Simulation summary

Na3PO4 (space group R3c) (element: Na, temperature: 600, vacancies: 2) was studied in PET-MAD corrected by r²SCAN, by classical dynamics, where its log₁₀ σ_Na (ionic, 600 K, 2% of Na sites vacant, value or upper limit) equals -0.48 log₁₀ of S/cm and its activation energy for Na diffusion with 2% Na vacancies from MD with a DFT-corrected potential equals 0.18 eV.